interstitial H in amorphous In-Ga oxide (In:Ga = 1:1), 180-atom sample no. 2, Fermi level at the conduction band minimum, against ½H2
functional: HSE
remark: a learned potential made the glass; the activation energy is too high, to judge by measurements; the highest saddle's energy is only estimated
combined formation (lowest) and long-range migration energy, E_f + Eb, in the +1 charge state: 0.25 eV

O_i in amorphous InGaZnO4 with a low mass density of 5.53 g/cm³, at a site where it rests at charge 0 as a peroxide ion, with O bonded to In at 2.29 Å, In at 2.29 Å, and O bonded to In at 2.12 Å, In at 2.22 Å, In at 2.31 Å, Fermi level at the conduction band minimum, against ½O2
functional: DD-PBE0
remark: a learned potential made the glass; not checked against measurements, and a related check on crystals missed; a single hole may be bound too weakly; one site in one model
E_f (q = -1): -0.25 eV

gas-phase reaction Ti(OH)4⁻ → Ti(OH)3 + OH⁻
functional: ωB97M-V//ωB97X-D3(BJ)
remark: not checked against measurements
dissociation energy at 0 K: 3.15 eV

reaction Al(Cp)* → Al* + (Cp)* on Al/Ir-terminated IrAl(110)
functional: r2SCAN+rVV10//rev-vdW-DF2
remark: the same calculation in rev-vdW-DF2 missed its lab check
activation energy from the adsorbed reactant: 1.33 eV
transition-state energy referenced to the vapour-phase reactant: -2.60 eV

amorphous SiO2 surface at a coverage of 4.1 OH per nm², O atom (in a molecule with no bond to the surface; bonded to C and Hf; accepting an H bond from O) of intact adsorbed Hf(MeCp)2Me(OMe), surface concentration Γ = 0.69 nm⁻²
functional: PBEsol ΔSCF on r2SCAN+rVV10 geometries
remark: not checked against measurements; one small patch, and a learned potential made the glass; the surface is metastable, as it has a lower form
core-level O 1s binding-energy shift (relative to O bonded to C and Hf in gaseous Hf(MeCp)2Me(OMe)): 0.62 eV

elementary step COH* + * → CO* + H* on NiSi2(111) with Si termination
functional: optB88-vdW//rev-vdW-DF2
remark: the same calculation in rev-vdW-DF2 missed its lab check
activation energy from the adsorbed reactant: 0.54 eV

amorphous In2O3, In atom (bonded to 5 O; 3.95 Å from the defect) at an O vacancy holding one H (charge -1; as H on metal; the missing O was bonded to 3 In; nearest metals In at 1.8 Å, In at 1.9 Å, In at 2.2 Å, In at 3.5 Å and In at 3.5 Å)
functional: r²SCAN
remark: such values missed their lab check, which had only other elements; a learned potential made the glass; it may ionize in a larger cell; metals trap two of the electrons, and in HSE06 such forms are almost never as stable as charge +1
C_Q(¹¹⁵In): 227 MHz
EFG tensor asymmetry: 0.65

t-Hf0.5Zr0.5O2:Ca (P42/nmc) with 3.12% Ca on the cation sublattice and 1.56% charge-compensating V_O on the O sublattice, 0% biaxial strain relative to the polar phase's (111) plane, lowest-energy orientation for this phase, one Zr16Hf15CaO63 SQS cell
functional: HSE06 on r2SCAN+rVV10 geometries
remark: not checked against measurements
calculated E_gap (counting any defect levels): 5.64 eV